intermetallic Ru₂CoAl₃ (space group P4/mmm, No. 123) by DFT (PBEsol) => incompressibility 208 GPa